First-principles data

Task: estimate the PBE result for Nb3W2C2N3 in No. 156.
Answer: E_f -0.7 eV per atom

Task: estimate the PBE result for Ag3AuAs4O12 in No. 5.
Answer: computed energy gap 1.1 eV

Task: estimate the HSEsol result for a 2D slab of PbICl.
Answer: computed energy gap 3.5 eV

Task: estimate the PBE result for the (001) surface of orthorhombic CoTe2 in Pnnm (9.8 Å film).
Answer: average nearest-neighbor distance ⟨d_NN⟩ 2.478 Å, slab thickness d between the centres of the outermost atoms 7.841 Å and shortest interatomic distance 2.391 Å

Q: What does PBEsol give for ZrW2 in No. 141 (under -2.4% of biaxial strain in the (001) plane)?
A: The density of states within about 0.4 eV of the Fermi energy is 0.488 states/eV per atom.

Task: estimate the PBEsol result for the Va_{Sn}[0] defect in ZnSnO3 in No. 155 (40-atom cell, from the pure elements).
Answer: formation enthalpy 9.8 eV

Q: What does PBEsol give for LaCuOTe(100) surface in No. 129 (4.1 Å film)?
A: The IP is 3.6 eV.

Q: What does PBE give for Nb3MoCo2 in No. 42 (remark: doubtful: it includes the strain energy of another functional's geometry)?
A: The E_f is -0.1 eV per atom.

Task: estimate the PBE+D3(BJ) result for TaWS4 in No. 8.
Answer: average volume per atom 18 Å^3/atom

Q: What does HSEsol give for a 2D slab of ZrSeS (remark: doubtful)?
A: The CBM depth below vacuum is 5.0 eV.

Task: estimate the LDA result for ZnSiN2(11-20) surface in No. 156 (9.2 Å film) (remark: doubtful: it includes the strain energy of another functional's geometry).
Answer: E_surf 1.3 J m-2

Q: What does SevenNet-0+D3(BJ) (machine-learned potential) give for In2SeS in No. 160?
A: The E_f is -0.5 eV per atom.

Task: estimate the r2SCAN result for GaAl4Sb5(100) surface in No. 44 (8.7 Å film).
Answer: CBM depth below vacuum 4.0 eV

Task: estimate the LDA result for a sheet of GeP in C2/m (2 layers).
Answer: CBM depth below vacuum 4.3 eV

Q: What does PBE give for the Ge_{Ga} defect (4-fold site) in monoclinic Ga2O3 (12.5% Ge)?
A: The a-axis lattice constant is 12.65 Å, the unit-cell parameter b is 3.097 Å, the length of lattice vector c is 5.927 Å, the mean dopant–neighbour distance over the 4 closest atoms is 1.835 Å and the per-atom volume change ΔV/V_0 is 2.554 %.

Q: What does PBEsol give for SnSi3CGe3(010) surface in No. 8 (7.7 Å film)?
A: The average nearest-neighbor distance ⟨d_NN⟩ is 2.160 Å, the slab thickness d between the centres of the outermost atoms is 6.990 Å and the shortest interatomic distance is 1.790 Å.

Task: estimate the PBE+D3(BJ) result for In2Ga2Te3S in No. 160.
Answer: electron band mass 1.09 m0

Task: estimate the PBEsol result for Cd substituting for Cu in CuZnAl4 in I422 (1 in 4) (remark: doubtful: it includes the strain energy of another functional's geometry).
Answer: substitution energy E_sub 1.4 eV

Q: What does SCAN give for Cd3TeSSe in No. 8 (remark: doubtful: it includes the strain energy of another functional's geometry)?
A: The E_f is -0.6 eV per atom.

Task: estimate the PBE+D3(BJ) result for CaMg2Sb2(0001) surface in No. 164 (14.9 Å film).
Answer: CBM depth below vacuum 2.7 eV

Q: What does PBE give for the Cd_{Ga} defect (site 1 of 3) in Ga3AlP2As2 in No. 25 (8.33% Cd)?
A: The a-axis lattice constant is 3.968 Å, the unit-cell parameter b is 3.993 Å, the length of lattice vector c is 11.36 Å, the mean dopant–neighbour distance over the 4 closest atoms is 2.573 Å and the per-atom volume change ΔV/V_0 is 1.289 %.

Q: What does PBEsol give for In2PSb(11-20) surface in No. 156 (17.8 Å film) (remark: doubtful: it includes the strain energy of another functional's geometry)?
A: The E_surf is 0.4 J m-2.

Task: estimate the MS2 result for the As_{S} defect (next to 3 V) in MoVS4 in No. 187 (25% As).
Answer: density of states within about 0.4 eV of the Fermi energy 0.360 states/eV per atom, spin polarisation in the vicinity of the Fermi level 32.55 %, net spin magnetization integrated over the cell 0.674 Bohr magnetons and largest local spin magnetic moment μ_spin 0.661 Bohr magnetons

Task: estimate the SevenNet-0 (machine-learned potential) result for the Va_{Br}[0] defect (2-fold site) in BiVP2Br2 in No. 6 (24-atom cell, from the pure elements) (remark: doubtful: it includes the strain energy of another functional's geometry).
Answer: formation enthalpy 1.3 eV